Simulation summary

[HSE06] cubic ordered PuAs₀.₇₅P₀.₂₅ in Pm3̄m: net spin moment = 2.5 μ_B/atom
[HSE06] tetragonal Co₂PtPd in P4/mmm, +1% uniaxial strain along [001], other dimensions held: net spin moment = 1.2 μ_B/atom
[PBEsol] orthorhombic FeCoPt in Pnma, on the lattice of FeCoNi: net spin moment = 1.1 μ_B/atom
[HSE06] KMnF3 in I4/mcm (remark: not the ground state): net spin moment = 1.0 μ_B/atom
[PBEsol+SOC] EuFCl in P4/nmm, +2% uniaxial strain along [001]: net spin moment = 2.3 μ_B/atom
[LDA] tetragonal NpP₂ in P4/nmm: net spin moment = 0.8 μ_B/atom
[PBEsol] rhombohedral Eu₃SnZnTe₅ in R3m, +3% biaxial strain in the (0001) plane, other dimensions held: net spin moment = 2.1 μ_B/atom
[PBEsol] trigonal FePbTeO₆ in P312: net spin moment = 0.2 μ_B/atom